DFT results

At the r²SCAN level, HfRhIrPt (Pmmm) shows a Bader volume averaged over Hf sites of 11.2 Å³, a Bader volume averaged over Rh sites of 15.2 Å³, a Bader volume averaged over Ir sites of 17.6 Å³ and a Bader volume averaged over Pt sites of 17.6 Å³. At the r²SCAN level, V3Ir4Zn (P4/mmm) shows an unsigned on-site spin magnetic moment (V, w/ SOC) of 0.72 μB. At the r²SCAN+rVV10 shifted to the HSE06 gap level, triclinic C<sub>30</sub>H<sub>12</sub>F<sub>6</sub>N<sub>2</sub>O<sub>2</sub>S<sub>4</sub> (#2) shows a direct absorption edge (α = 10 μm⁻¹) of 2.09 eV and a theoretical maximum power conversion efficiency of a 0.5 μm thick solar cell from direct absorption of 11.0 %. According to r²SCAN+U, triclinic Ba<sub>2</sub>PuPoO<sub>6</sub> (#2) has a volume magnetization μ<sub>0M</sub> of 0.28 T.